{"formula": "AlN (aluminum nitride)", "sg": "P6₃mc", "case": "ordered alloy with Be substituting for 1 of 8 Al atoms, wurtzite phase, neutral Al₇BeN₈ cell with P3m1 symmetry", "xc": "DFT-r2SCAN", "remark": "good to about 1 Å³", "(V_alloy − V_host) per Be atom [Å3]": -1.9}
{"formula": "polar orthorhombic (Pca21) HfO₂ with Ca on 3.12% of the cation sites and W on 3.12% of the cation sites", "case": "unstressed, one Hf₃₀CaWO₆₄ special quasi-random structure, single-domain, long axis labelled 1, positive 3 along the polarization relative to the fluorite parent phase", "xc": "r²SCAN+rVV10", "remark": "not checked against measurements", "piezoelectric modulus d33 [pm/V]": -2.1, "piezoelectric modulus d31 [pm/V]": -3.7, "piezoelectric modulus d32 [pm/V]": -1.7, "piezoelectric modulus d15 [pm/V]": -2.8, "piezoelectric modulus d24 [pm/V]": 6.8, "substrate-clamped piezoelectric response d33,f along c [pm/V]": -3.68}
{"formula": "amorphous In-Ga-Zn oxide (In:Ga:Zn = 1:1:4)", "case": "H atom (neighbours Zn at 1.63 Å (which has 3 O), Ga at 1.74 Å (4 O); nearest O at 2.32 and 2.47 Å) at an O vacancy holding one H (charge -1; as H on metal; the missing O was bonded to 2 Ga and 2 Zn; nearest metals Zn at 1.3 Å, Ga at 1.9 Å, Ga at 2.4 Å, Zn at 2.5 Å and Zn at 2.9 Å)", "xc": "DFT-r2SCAN", "remark": "such values missed their lab check, which had only other elements; a learned potential made the glass; metals trap two of the electrons, and in HSE06 such forms are almost never as stable as charge +1", "²H QCC (C_Q) [MHz]": 0.063, "quadrupole asymmetry parameter η": 0.33}
{"formula": "hexagonal NbSi₂ (niobium disilicide)", "sg": "P6₂22", "case": "Fe diffusing by the vacancy mechanism, at a Nb lattice site with a paired Nb vacancy, rich limits bounded by the pure elements or by spontaneously forming vacancies, no competing compounds included", "xc": "PBEsol on r²SCAN geometries", "remark": "the same calculation in r2SCAN missed its lab check; an upper bound; diffusion in real samples may be far faster", "diffusion activation energy at the equilibrium vacancy concentration under Nb-rich conditions [eV]": 8.43, "diffusion activation energy at the equilibrium vacancy concentration under Si-rich conditions [eV]": 6.45}
{"formula": "zinc blende indium phosphide", "sg": "F-43m", "case": "As incorporated on the In sublattice (As_In), total spin moment of 1 μB in the +1 charge state and 0 μB in the 0 charge state", "xc": "DFT-r2SCAN", "remark": "such values missed their lab check", "emission linewidth at 0 K for electron capture by the +1 charge state [eV]": 0.15, "free-to-bound emission linewidth at 0 K (hole capture in charge state 0) [eV]": 0.15}
{"formula": "near-surface N out-diffusion in Rh(100)", "case": "least tightly bound of 3 adsorbed N per cell (5.2 per nm²), returning to its most stable surface site from its most stable site up to 2.15 Å below, with the others kept on the surface", "xc": "rev-vdW-DF2 + harmonic transition-state theory", "remark": "not checked against measurements", "base-10 logarithm of the rate constant in s⁻¹ at 200 °C": 11.8, "base-10 logarithm of the rate constant in s⁻¹ at 300 °C": 12.0, "base-10 logarithm of the rate constant in s⁻¹ at 400 °C": 12.2}
{"formula": "a single Co adatom on two layers of pseudomorphic Re on Ru(0001)", "xc": "transition-state theory on PBEsol with r²SCAN+rVV10's prefactor", "remark": "not checked against measurements; the added element's arrangement is assumed", "hop frequency per pathway in the easiest direction at 25 °C [s⁻¹]": 2.7e+06, "hop frequency per pathway in the easiest direction at 100 °C [s⁻¹]": 4.3e+07, "hop frequency per pathway in the easiest direction at 250 °C [s⁻¹]": 1e+09, "hop frequency per pathway in the easiest direction at 400 °C [s⁻¹]": 5.9e+09}
{"formula": "Ti-substituted Pca2₁ HfO₂, 12.5% of cation sites", "case": "in-plane lattice fixed to the polar phase's (001) plane at 0% biaxial strain, most stable orientation of this phase, one Hf₂₈Ti₄O₆₄ special quasirandom structure", "xc": "HSE06 on r²SCAN+rVV10 geometries", "remark": "not checked against measurements", "highest occupied electronic level measured from that of the polar Pca2_1 film, with energies lined up at the anions [eV]": 0.00, "conduction-band-minimum shift from the polar Pca21 film's value, anion-aligned [eV]": 0.00}